Rb₂PdHg₂Cl₈ (C2/m, no. 12), neutral Hg monovacancy (V_Hg), 26-atom simulation cell, with respect to the elemental phases by rMS-RPBEl (remark: doubtful: it includes the strain energy of another functional's geometry) => formation energy 1.04 eV
Sn6Ge5Si (P3m1), neutral Ge vacancy (site 1 of 5), 36-atom cell, from the pure elements by PET-MAD-S 1.6 (machine-learned potential) => formation energy 0.74 eV
CrNiGe (Cmcm), neutral Ni vacancy, 24-atom cell, from the pure elements by PET-OMat-S (machine-learned potential) => formation energy 1.00 eV
ordered InAs₀.₈Sb₀.₂ (Cm, no. 8), neutral interstitial In (Inᵢ), 30-atom simulation cell, with respect to the elemental phases by r2SCAN+D3(BJ)-ATM (remark: doubtful) => formation energy 2.56 eV
TaMn4Zn (F-43m), neutral Mn-on-Zn antisite, 24-atom cell, from the pure elements by DFT-LDA (remark: doubtful: it includes the strain energy of another functional's geometry) => formation energy 0.24 eV
RbCaCl₃ (R3c, no. 161), neutral Cl monovacancy (V_Cl), 30-atom simulation cell, with respect to the elemental phases by PET-OMat-S (machine-learned potential) => formation energy 4.31 eV
TaCo6Al5 (Cmmm), neutral Co vacancy (8-fold site), 36-atom cell, from the pure elements by HSE06 hybrid DFT (remark: doubtful: it includes the strain energy of another functional's geometry) => formation energy 1.54 eV
SnGeBi₂Te₅ (R3m, no. 160), neutral Bi monovacancy (V_Bi) (site 2 of 2), 36-atom simulation cell, with respect to the elemental phases by MACE-MPA-0 (machine-learned potential) (remark: doubtful: it includes the strain energy of another functional's geometry) => formation energy 0.91 eV
CrGa₂AlO₆ (R3, no. 146), neutral Ga monovacancy (V_Ga) (site 1 of 2), 40-atom simulation cell, with respect to the elemental phases by r2SCAN meta-GGA (remark: doubtful) => formation energy 5.91 eV
Cu3NbSe3Te (R3m), neutral Se-on-Te antisite, 32-atom cell, from the pure elements by r2SCAN meta-GGA => formation energy -0.47 eV
Mg₄Rh₂Ag₃ (P3̄m1, no. 164), neutral Rh monovacancy (V_Rh), 36-atom simulation cell, with respect to the elemental phases by DFT (PBEsol) => formation energy 0.93 eV
La₃NbO₇ (Cmcm, no. 63), neutral Nb monovacancy (V_Nb), 44-atom simulation cell, with respect to the elemental phases by HSE06 hybrid DFT (remark: doubtful: it includes the strain energy of another functional's geometry) => formation energy 18.02 eV
BaPbZr₂O₆ (Cm, no. 8), neutral Cu interstitial defect (Cuᵢ), 30-atom simulation cell, with respect to the elemental phases by DFT (PBEsol) => formation energy 2.61 eV
CdGa₅Al₅O₁₆ (Cm, no. 8), neutral O monovacancy (V_O) (site 4 of 12), 27-atom simulation cell, with respect to the elemental phases by DFT-LDA (remark: doubtful: it includes the strain energy of another functional's geometry) => formation energy 5.81 eV
InAl₅P₂As₄ (Pm, no. 6), neutral O interstitial defect (Oᵢ), 24-atom simulation cell, with respect to the elemental phases by HSE06 hybrid DFT (remark: doubtful: it includes the strain energy of another functional's geometry) => formation energy -1.96 eV
NiCu₂Si (I4̄m2, no. 119), neutral Cu monovacancy (V_Cu) (site 2 of 2), 32-atom simulation cell, with respect to the elemental phases by DFT-LDA (remark: doubtful: it includes the strain energy of another functional's geometry) => formation energy 0.85 eV
NbAgIn₂ (P4/mmm, no. 123), neutral interstitial Nb (Nbᵢ), 32-atom simulation cell, with respect to the elemental phases by MACE-MPA-0 (machine-learned potential) => formation energy 4.03 eV
Ti6InBi (Amm2), neutral Ti vacancy (site 2 of 4), 32-atom cell, from the pure elements by DFT (PBEsol) => formation energy 1.47 eV
LaScO3 (P-6m2), neutral O vacancy, 45-atom cell, from the pure elements by DFT-LDA (remark: doubtful: it includes the strain energy of another functional's geometry) => formation energy 5.68 eV
Sr₂ZnIn₂ (C2/m, no. 12), neutral In monovacancy (V_In) (next to 2 Zn), 30-atom simulation cell, with respect to the elemental phases by r2SCAN meta-GGA => formation energy 1.40 eV
V₂Mo₇ (P3̄m1, no. 164), neutral N interstitial defect (Nᵢ), 36-atom supercell, Mo-rich conditions by PET-OMat-S (machine-learned potential) => formation energy -0.30 eV
CuFeCo4Se8 (I-4m2), neutral Se vacancy (next to 3 Co and 1 Fe), 28-atom cell, from the pure elements by HSE06 hybrid DFT (remark: not the ground state; doubtful: it includes the strain energy of another functional's geometry) => formation energy 2.09 eV
HfV₆Ga₆ (Immm, no. 71), neutral vanadium monovacancy (v_V) (site 1 of 2), 26-atom simulation cell, with respect to the elemental phases by rev-vdW-DF2 (remark: doubtful: it includes the strain energy of another functional's geometry) => formation energy 2.01 eV
YSc₄AlN₆ (Pmm2, no. 25), neutral Y monovacancy (V_Y), 48-atom simulation cell, with respect to the elemental phases by HSE06 hybrid DFT (remark: doubtful: it includes the strain energy of another functional's geometry) => formation energy 9.94 eV